Simulation summary

formula  symmetry  case  theory  remark  smallest-magnitude principal value of the ²⁹Si hyperfine tensor [MHz]  middle principal silicon-29 HFC value by magnitude [MHz]  largest-magnitude principal component of A(²⁹Si) [MHz]
4H-SiC  -  F replacing C next to a Si vacancy, 4H polytype, charge +2, spin 3/2, on the hexagonal site of Si and the quasi-cubic site of C, about Cs symmetry, nucleus: Si with 4 C at 1.84 to 1.89 Å, 1.84 Å from the atom with the most spin, mean of 4 alike  hybrid DFT (HSE06)  a state with opposed spins is lower; not HSE06's ground state; the isotropic part lacks core polarization  10.6  11.0  11.5
diamond cubic Si  -  substitutional Fe atom, charge -1, spin 5/2, about Td symmetry, nucleus: Si with 3 Si at 2.34 Å and 1 Fe at 2.39 Å, 2.39 Å from the atom with the most spin, mean of 4 alike  hybrid DFT (HSE06)  the isotropic part lacks core polarization  -5.64  -5.64  -13.6
beta-Si$_3$N$_4$  -  As replacing N, charge -1, spin 1/2, on the N site with 3 Si at a mean 1.74 Å, about C1 symmetry, nucleus: Si with 4 N at 1.70 to 1.73 Å, 4.75 Å from the atom with the most spin  hybrid DFT (HSE06)  this charge is never the stable one; the isotropic part lacks core polarization  -67.1  -67.3  -77.5
α-quartz SiO$_2$  #154  B replacing Si next to Sn replacing Si, charge 0, spin 1/2, about C1 symmetry, nucleus: Si with 4 O at 1.60 to 1.65 Å, 3.11 Å from the atom with the most spin  hybrid DFT (HSE06)  the isotropic part lacks core polarization  15.0  16.3  17.2